Calculated properties

When the point defect Ni_Co in trigonal ScCo₂ZnGe₂ (space group P3̄m1) (1/12 substitution) is calculated with GGA-PBEsol, the density of states within about 0.4 eV of the Fermi energy is 0.650 states/eV per atom.

When monoclinic In₄HgSeTe₂ (space group P2/m) is calculated with r2SCAN+SOC, the density of states within about 0.4 eV of the Fermi energy is 0.350 states/eV per atom.

We ran vdW-DF3-opt1 on the point defect Fe_In in rock-salt InP (6.25% Fe substitution) and found that its density of states within about 0.4 eV of the Fermi energy is 0.500 states/eV per atom.

We ran HSE on the point defect V_Cr⁰ (site 3 of 3) in tetragonal Nb₄WCr₃N₄ (space group P4mm) (cell size N_atoms = 48) and found that its density of states within about 0.4 eV of the Fermi energy is 0.270 states/eV per atom.